DFT results

According to r2SCAN ΔSCF on HSE06 geometries, a Ga atom (bonded to 5 O at 1.84 to 2.11 Å; 3.0 Å from the defect's centre; at the interface) at an O vacancy with added N (charge +3; spin moment 2 μB; 1.1 Å into the amorphous In3GaZn2O8 from the interface) in a stack of amorphous Al2O3 on amorphous In3GaZn2O8 (remark: atoms' shifts narrowly missed their lab check; one small model of the interface; the mean of any spin-split line; includes a wider rearrangement of the stack; atoms move off their sites) has a core-level Ga 2p binding-energy shift (relative to the same atom without the defect) of 0.79 eV.

At the harmonic transition-state theory on RPBE//rev-vdW-DF2 level, the dissociation of adsorbed CH₃C(CH₃)NCCHN into adsorbed CH₃C(CH₂)NCCHN and H on the Co/Si-terminated CoSi₂(110) surface shows a log10 of the forward rate constant in s⁻¹ (200 °C) of -0.9, a log10 of the forward rate constant in s⁻¹ (300 °C) of 1.3, a log10 of the forward rate constant in s⁻¹ (400 °C) of 2.9 and a log10 of the backward rate constant in s⁻¹ (300 °C, per site at unit coverages) of 6.5.

According to HSE06-D3(BJ)//r2SCAN+rVV10, the ligand transfer F* + AlCl(CH3)2 → CH3* + AlFCl(CH3), which hands CH3 to a top Al atom (originally bonded to 6 F; already with 1 CH3 in place of as many F) on α-AlF3(01-12) at its sixfold site (1.92 nm² cell) (remark: r2SCAN+rVV10 missed its lab check on barriers; a lower path may exist) has an activation barrier (from the adsorbed state) of 2.19 eV, a transition-state energy (relative to the separated reactants) of 0.09 eV and a reverse barrier (from the adsorbed products) of 0.53 eV.

According to r2SCAN + T-matrix and Boltzmann transport, a Sc atom occupying a C lattice site (Sc_C) in 4H-SiC (4H polytype, hexagonal (h) C site, charge +3, 2 unpaired electrons, Sc relaxed off the site, like an interstitial beside a vacancy, no free-carrier scattering, 1e20 defects/cm³, averaged over directions) (remark: this method missed its lab check on dopants that give free carriers; the defect's scattering is probably a little low; leaves out scattering by the defect's spin or reorientation) has a reduction of the lattice thermal conductivity at 300 K of 67 % and an added thermal resistivity at 300 K of 4.8 m K/kW.

According to r2SCAN on HSE06 geometries, the H-Mg pair (Hᵢ–Mg_Ti) in tetragonal TiSrO₃ (#140) (charge 0, spin 1/2, about C1 symmetry, nucleus: O with 1 H at 1.82 Å, 1 Ti at 1.86 Å, 1 Mg at 2.07 Å and 3 Sr at 2.71 to 2.92 Å, 2.76 Å from the atom with the most spin) (remark: this charge is never the stable one; some of the distortion may be the host's own; in a test radical the isotropic part was over 25% off the all-electron value) has an isotropic ¹⁷O hyperfine coupling a of -13.0 MHz and an axial ¹⁷O hyperfine coupling b (A∥ = a + 2b) of -10.8 MHz.

According to r2SCAN+rVV10, the band of the Si-N stretch of NH2 bonded to Si (2 modes per cell) at the reacting site after the step N-H* + HfCl4 → N-HfCl3* + HCl on β-Si3N4(10-10) with 4.5 NH2 and 4.5 NH per nm² (1.3 nm² cell) (remark: not checked against measurements; the product may have lower forms) has an infrared intensity (per cell, field normal to the surface) of 9.4 km/mol.

According to harmonic transition-state theory on r2SCAN+rVV10//rev-vdW-DF2, Si₂H₆(ads) → SiH₃SiH₂(ads) + H(ads) on Si-terminated PtSi(011), axes b < a < c, at an Cl precoverage of 6.3 nm⁻² (1.58 nm² cell) (remark: the same calculation in rev-vdW-DF2 missed its lab check on clean surfaces' barriers; the surface itself rearranges) has a log10 of the backward rate constant in s⁻¹ (300 °C, per site at unit coverages) of 9.0.

According to RPBE//r2SCAN+rVV10, the removal of one surface atom as H2O(g) on HF-treated amorphous HfO₂ with 0.8 HF/nm² adsorbed on a surface that started with 6.7 OH/nm² (1.20 nm² cell) (remark: not checked against measurements; a rebuilt layer, which a real surface needn't reach; an upper bound; one patch of a glass that a learned potential made) has a removal energy (at the easiest site found, with any ligands taken from the surface) of 0.71 eV.

According to DFT (r2SCAN), Ge substituted at the W position in non-crystalline WSi₂ (mean over sites) (remark: a learned potential made the glass) has a Bader charge of Ge of -0.24 e, a Bader volume of Ge of 16.1 Å³, a magnetic moment of Ge of 0 μB and a distance from Ge to its nearest atom of 2.42 Å.

At the ωB97M-V/SMD//B3LYP-D4 level, the intermediate in the aqueous cleavage of the Ti-N bond of Ti(NH2)3-NHTi(NH2)3 (a cluster model of a nitrogen-rich nitride of Ti) by HF with H3O⁺ (3 further explicit waters, etchant at 1 mol/L, its parts already together, a path on which the metal first binds the new group; at this point: with the bond whole and a new group other than water on the metal) shows a Ti-N Wiberg bond order (bond to the leaving group) of 0.51, an intrinsic atomic orbital charge on the central Ti of 1.41 e and an intrinsic atomic orbital charge on the leaving N of -0.92 e.

At the hybrid DFT (HSE06) level, the Cl-C pair (Cl_O–C_O) in α-Al₂O₃ (#167) (charge 0, spin 1/2, about C1 symmetry, nucleus: Cl with 4 Al at 2.15 to 2.28 Å, part of the defect, 2.62 Å from the atom with the most spin) (remark: the isotropic part lacks core polarization; in a test radical the isotropic part was over 25% off the all-electron value) shows an isotropic ³⁵Cl hyperfine coupling a of 59.1 MHz and an axial ³⁵Cl hyperfine coupling b (A∥ = a + 2b) of 7.11 MHz.

According to r2SCAN+rVV10, a lone Ru adatom on 1.5% biaxially compressed Pt(111) (remark: not checked against measurements) has a hopping diffusion barrier in the easiest direction of 0.201 eV.